DFT results

ordered FeTe0.5S1.5 (Pm) by r2SCAN → second-order elastic constant C46 10.3 GPa
WPt4 (I4/m) by r2SCAN → second-order elastic constant C11 424 GPa, second-order elastic constant C12 218 GPa, second-order elastic constant C13 242 GPa, second-order elastic constant C33 422 GPa, second-order elastic constant C44 151 GPa, second-order elastic constant C66 110 GPa
Mg(VO)2(PO4)2 (C2/m) by r²SCAN+U → second-order elastic constant C44 44.3 GPa, second-order elastic constant C55 60.4 GPa, second-order elastic constant C66 24.4 GPa, second-order elastic constant C15 -8.0 GPa, second-order elastic constant C25 9.1 GPa, second-order elastic constant C35 -37.2 GPa
RhPt (P4/mmm) by r2SCAN → second-order elastic constant C11 429 GPa, second-order elastic constant C12 185 GPa, second-order elastic constant C13 222 GPa, second-order elastic constant C33 393 GPa, second-order elastic constant C44 141 GPa, second-order elastic constant C66 97.7 GPa
Li2Rh3B2 (Pbam) by r2SCAN → second-order elastic constant C11 256 GPa, second-order elastic constant C12 148 GPa, second-order elastic constant C13 115 GPa, second-order elastic constant C22 217 GPa, second-order elastic constant C23 75.7 GPa, second-order elastic constant C33 439 GPa
Cu2NiV3(PO4)6 (P1) by r²SCAN+U → second-order elastic constant C45 8.2 GPa, second-order elastic constant C46 -4.8 GPa, second-order elastic constant C56 0.8 GPa
Ca2PdGe3 (P6/mmm) by r2SCAN → second-order elastic constant C11 172 GPa, second-order elastic constant C12 61.1 GPa, second-order elastic constant C13 23.2 GPa, second-order elastic constant C33 86.0 GPa, second-order elastic constant C44 29.8 GPa
NiIn2Te4 (P1) by r²SCAN+rVV10 → second-order elastic constant C44 21.3 GPa, second-order elastic constant C55 18.0 GPa, second-order elastic constant C66 21.1 GPa, second-order elastic constant C14 0.0 GPa, second-order elastic constant C15 2.7 GPa, second-order elastic constant C16 -0.9 GPa
Hg2BeTe3 (Cmc21) by r²SCAN+rVV10 → second-order elastic constant C11 76.0 GPa, second-order elastic constant C12 38.2 GPa, second-order elastic constant C13 27.4 GPa, second-order elastic constant C22 78.7 GPa, second-order elastic constant C23 28.2 GPa, second-order elastic constant C33 92.0 GPa
BaCoGa3 (Pm-3m) by r2SCAN → second-order elastic constant C11 172 GPa, second-order elastic constant C12 19.3 GPa, second-order elastic constant C44 35.3 GPa
Ca2Mg3Si4 (C2/m) by r2SCAN → second-order elastic constant C46 2.0 GPa
Rb3LaAc2O6 (C2/m) by r2SCAN → second-order elastic constant C11 146 GPa, second-order elastic constant C12 53.0 GPa, second-order elastic constant C13 30.9 GPa, second-order elastic constant C22 146 GPa, second-order elastic constant C23 30.9 GPa, second-order elastic constant C33 89.8 GPa
La3Ni2 (C2/m) by r2SCAN → second-order elastic constant C46 0.5 GPa
Ca3La3Ni4 (Amm2) by r2SCAN → second-order elastic constant C44 4.0 GPa, second-order elastic constant C55 15.4 GPa, second-order elastic constant C66 17.3 GPa
sodalite-type Na4Al3Si3O12(BH4) by r2SCAN → second-order elastic constant C11 88.5 GPa, second-order elastic constant C12 39.8 GPa, second-order elastic constant C44 36.9 GPa
Ba2Cu3P4 (Ibam) by r2SCAN → second-order elastic constant C11 148 GPa, second-order elastic constant C12 41.9 GPa, second-order elastic constant C13 38.6 GPa, second-order elastic constant C22 135 GPa, second-order elastic constant C23 49.7 GPa, second-order elastic constant C33 120 GPa
BaYCuS3 (Cmcm) by r2SCAN → second-order elastic constant C44 12.5 GPa, second-order elastic constant C55 36.0 GPa, second-order elastic constant C66 44.9 GPa
HfPdCu4 (F-43m) by r2SCAN → second-order elastic constant C11 272 GPa, second-order elastic constant C12 126 GPa, second-order elastic constant C44 66.9 GPa
C7H9Cl4Hg2NO (P-1) by r²SCAN+rVV10 → second-order elastic constant C44 7.9 GPa, second-order elastic constant C55 4.8 GPa, second-order elastic constant C66 4.0 GPa, second-order elastic constant C14 1.0 GPa, second-order elastic constant C15 -1.0 GPa, second-order elastic constant C16 1.6 GPa
C2H4LiNaO5 (P-1) by r²SCAN+rVV10 → second-order elastic constant C44 15.7 GPa, second-order elastic constant C55 6.7 GPa, second-order elastic constant C66 6.0 GPa, second-order elastic constant C14 -3.8 GPa, second-order elastic constant C15 0.9 GPa, second-order elastic constant C16 -0.9 GPa
MgPt4ZnAl2 (R-3m) by r2SCAN (remark: elastically unstable) → second-order elastic constant C11 262 GPa, second-order elastic constant C12 164 GPa, second-order elastic constant C13 125 GPa, second-order elastic constant C33 296 GPa, second-order elastic constant C44 12.4 GPa, second-order elastic constant C14 -52.3 GPa
Hf6C (P-31m) by r2SCAN → second-order elastic constant C11 224 GPa, second-order elastic constant C12 68.4 GPa, second-order elastic constant C13 75.3 GPa, second-order elastic constant C33 232 GPa, second-order elastic constant C44 74.2 GPa, second-order elastic constant C15 4.7 GPa
Sr8RhPdAu2 (P2/m) by r2SCAN → second-order elastic constant C11 37.3 GPa, second-order elastic constant C12 16.8 GPa, second-order elastic constant C13 17.3 GPa, second-order elastic constant C22 33.6 GPa, second-order elastic constant C23 19.3 GPa, second-order elastic constant C33 32.4 GPa
Ba2SrCaSe4 (P2/m) by r²SCAN+rVV10 → second-order elastic constant C11 77.5 GPa, second-order elastic constant C12 23.9 GPa, second-order elastic constant C13 31.6 GPa, second-order elastic constant C22 77.3 GPa, second-order elastic constant C23 31.8 GPa, second-order elastic constant C33 73.1 GPa
Ba2SiSe3S (P21/m) by r²SCAN+rVV10 → second-order elastic constant C11 48.6 GPa, second-order elastic constant C12 12.6 GPa, second-order elastic constant C13 26.3 GPa, second-order elastic constant C22 64.8 GPa, second-order elastic constant C23 20.0 GPa, second-order elastic constant C33 55.5 GPa
CaFeSi (P4/nmm) by r2SCAN → second-order elastic constant C11 139 GPa, second-order elastic constant C12 22.2 GPa, second-order elastic constant C13 42.9 GPa, second-order elastic constant C33 82.6 GPa, second-order elastic constant C44 42.5 GPa, second-order elastic constant C66 59.8 GPa
YAgCr2O8 (I-4m2) by r2SCAN → second-order elastic constant C11 164 GPa, second-order elastic constant C12 37.4 GPa, second-order elastic constant C13 72.4 GPa, second-order elastic constant C33 213 GPa, second-order elastic constant C44 25.8 GPa, second-order elastic constant C66 8.4 GPa
BiSn4Te5 (I4/m) by r²SCAN+rVV10 (remark: elastically unstable) → second-order elastic constant C11 87.7 GPa, second-order elastic constant C12 41.3 GPa, second-order elastic constant C13 14.1 GPa, second-order elastic constant C33 106 GPa, second-order elastic constant C44 1.1 GPa, second-order elastic constant C66 15.6 GPa
VMn2CoIr2Ga2 (P-4m2) by r2SCAN → second-order elastic constant C11 330 GPa, second-order elastic constant C12 65.5 GPa, second-order elastic constant C13 155 GPa, second-order elastic constant C33 240 GPa, second-order elastic constant C44 130 GPa, second-order elastic constant C66 48.6 GPa
MnNb2Te4 (C2/m) by r2SCAN → second-order elastic constant C11 98.8 GPa, second-order elastic constant C12 36.0 GPa, second-order elastic constant C13 26.9 GPa, second-order elastic constant C22 99.5 GPa, second-order elastic constant C23 46.4 GPa, second-order elastic constant C33 131 GPa
La3Fe2C6 (P21/m) by r2SCAN → second-order elastic constant C46 -7.3 GPa
SrTi4O8 (C2/m) by r²SCAN+U → second-order elastic constant C46 -1.7 GPa